First-principles data

Formula; Case; Functional; Remark; Result
one adsorbed Mo atom on an W(110) substrate; adsorbed without reacting with the surface; r2SCAN+rVV10; this method missed its lab check; binding energy relative to the free atom (positive = bound) 5.24 eV
β-trisilicon tetranitride; Cr_Si center, charge 0, spin 1, about Cs symmetry, nucleus: Cr with 4 N at 1.79 to 1.84 Å, part of the defect and with the most spin; HSE06; not checked against measurements; "⁵³Cr quadrupolar coupling constant CQ 6.95 MHz; asymmetry parameter η 0.85"
post-reactive complex for Al(C₂H₅)₃ + BH₃ → AlH(C₂H₅)₂ + BH₂CH₂CH₃ (ligand exchange, gas phase); spin-zero state; r2SCAN-D4//ωB97X-D3(BJ); not checked against measurements; H − H(separated reactants) at 298 K -181.3 kJ mol⁻¹
the gas-phase dissociative electron attachment e⁻ + Hdmap → (CH3)2NCH2C(CH3)OH + H⁻; parent molecule: 1-dimethylamino-2-propanol; CCSD(T)//ωB97X-D3(BJ); not checked against measurements; thermodynamic threshold energy at 0 K 3.20 eV
perovskite cell of 4 SrTiO₃ units with 1 of its titanium atoms replaced by zirconium; (001)-oriented film, in-plane lattice parameters fixed to those of LaNiO₃, space group P4; r2SCAN+rVV10; "not checked against measurements; for one orientation of the dopants"; "VBM O fraction 0.96; Ti character of the CBM 0.96"
step in which adsorbed Ir(CH₃)(CO)₃ and adsorbed H react to give adsorbed Ir(CO)₃ and adsorbed CH₄ on Al/Ir-terminated IrAl(110); -; rev-vdW-DF2; this method missed its lab check; transition-state energy relative to the separately adsorbed reactants 1.00 eV
Ru(101̄0) slab with a single I-for-Ru substitution at 0.7 Å depth; I displaced from the lattice site after relaxation; BEEF-vdW on rescaled rev-vdW-DF2 geometries; the same calculation in rev-vdW-DF2 missed its lab check on pure metals; "formation energy of substitutional I on the Ru site relative to HI(g) − 1/2 H₂(g) and Ru(s) -1.27 eV; segregation energy relative to the equivalent site 4.6 Å below the surface (negative if this site is favored) -5.00 eV"
P42/nmc HfO₂ containing 3.12 cation% Gd, 3.12 cation% Sc and compensating vacancies on 1.56% of O sites; relaxed lattice parameters and positions (zero stress), one Hf₃₀GdScO₆₃ SQS, no configurational averaging; LDA; "the same calculation in r2SCAN+rVV10 missed its lab check; the tetragonal cell is distorted, and is tetragonal only on average"; relative energy (polar Pca2_1 phase = 0) 28.0 meV per formula unit
isolated neutral Na–Ar diatomic system; most stable electronic state found, E = 0 for the dissociated atoms; scalar-relativistic r2SCAN; not checked against measurements; "interatomic potential at 2.6 Å 0.230 eV; interatomic potential at 2.8 Å 0.144 eV; interatomic potential at 3 Å 0.095 eV; interatomic potential at 3.25 Å 0.058 eV"
amorphous SiO2 with 4.1 OH per nm²; (1-ethyl-1,4-cyclohexadiene)(ethylbenzene)ruthenium adsorbed, 1.45 nm² cell, gas at 10 Pa; transition-state theory on optB88-vdW//r2SCAN+rVV10; "not checked against measurements; one patch of a glass that a learned potential made; the reference surface relaxed to a lower form; the slab has a lower form"; log₁₀ of the equilibrium fractional surface coverage of the undissociated molecule at 250 °C, reactions excluded -1.2
the gas-phase dissociative electron attachment e⁻ + Ti(OMe)4(OH2) → Ti(OMe)4⁻ + H2O; -; ωB97M-V//ωB97X-D3(BJ); not checked against measurements; thermodynamic threshold energy at 0 K -0.16 eV
amorphous In-Zn oxide (In:Zn = 1:1); "Zn atom (bonded to 4 O; 2.74 Å from the defect) at interstitial H (charge -1; as H on metal; nearest metals In at 1.8 Å, Zn at 2.3 Å, Zn at 2.7 Å, Zn at 2.9 Å and Zn at 3.0 Å)"; r²SCAN; "such values missed their lab check; a learned potential made the glass; usually not the lowest form at this charge; includes a lasting rearrangement of the glass"; "⁶⁷Zn NMR quadrupolar coupling parameter C_Q 13.8 MHz; electric field gradient asymmetry parameter 0.75"
uncovered amorphous InGaZnO₄ surface; "etch step *In + *OH + HBr(g) → *In-Br + H2O(g) (HBr turning OH into H2O, with its Br going to In; once the site has reacted with 1 HBr), surface unit cell of 1.16 nm²"; r2SCAN+rVV10; "one patch of a glass that a learned potential made; the reference surface relaxed to a lower form"; "zero-point correction to the activation barrier from the adsorbed state -0.04 eV; ΔZPE‡ (separated reactants → TS) -0.01 eV; change in zero-point energy on adsorption, before reaction 0.03 eV"
chlorine-covered germanium (110) surface; neutral P atom on Ge's site, surface cell area 1.36 nm²; rev-vdW-DF2//r2SCAN+rVV10; "r2SCAN+rVV10 missed its lab check; includes the strain of a crowded layer"; "segregation energy from the sixth atomic layer to the top atomic layer, negative if favourable -0.37 eV; segregation energy from the sixth atomic layer to the second atomic layer, negative if favourable -0.48 eV; E_seg(6→3), negative = favourable -0.34 eV; fourth-layer segregation energy, referenced to the sixth layer, negative if favourable -0.04 eV; segregation energy from the sixth atomic layer to the top atomic layer, with that site's Cl gone to the gas as ½ Cl2 (negative if favourable) -0.15 eV"
bare Mo(110) slab; C atom (bonded to 2 C and N, and to Mo of the surface) of intact adsorbed aniline, θ = 0.89 nm⁻²; r2SCAN ΔSCF on r2SCAN+rVV10 geometries; its lab check passed, but had no case like this; C 1s BE (vs. EF, one-point calibration to experiment) 285.83 eV
rutile-based superlattice of TiO₂ and ZrO₂ layered parallel to the (001) plane; 3 and 1 cation planes in turn, stress-free, space group Imma; PBEsol; not checked against measurements; "softest optical mode frequency at Γ (24 atoms per cell, LO-TO splitting not included) 48 1/cm; max. optical phonon freq. at Γ (24-atom cell, no NAC) 797 1/cm"